DFT results

Formula & Symmetry & Method & Result \\
\hline
AgInGe$_{2}$O$_{6}$ & #15 & r²SCAN & electric field gradient V$_{zz}$ at Ge -10.4 ×10²¹ V/m²; Ge-site field-gradient asymmetry parameter 0.84; magnitude of e²qQ/h at the Ge site 49.4 MHz; highest Ge NQR frequency 7.74 MHz \\
Rb$_{3}$PCl$_{6}$ & #14 & r2SCAN+rVV10 & electric field gradient V$_{zz}$ at P 0.32 ×10²¹ V/m²; P-site field-gradient asymmetry parameter 0.17 \\
CaYPt$_{4}$In$_{2}$ & #187 & r²SCAN & electric field gradient V$_{zz}$ at Ca -1.56 ×10²¹ V/m²; Ca-site field-gradient asymmetry parameter 0.00; magnitude of e²qQ/h at the Ca site 1.54 MHz; highest Ca NQR frequency 0.330 MHz; electric field gradient V$_{zz}$ at Y -4.15 ×10²¹ V/m²; Y-site field-gradient asymmetry parameter 0.00 \\
RbNpI$_{2}$Br$_{6}$ & #2 & r2SCAN+rVV10 & electric field gradient V$_{zz}$ at Rb -2.98 ×10²¹ V/m²; Rb-site field-gradient asymmetry parameter 0.41; magnitude of e²qQ/h at the Rb site 9.63 MHz; highest Rb NQR frequency 4.95 MHz; electric field gradient V$_{zz}$ at I 129 ×10²¹ V/m²; I-site field-gradient asymmetry parameter 0.07 \\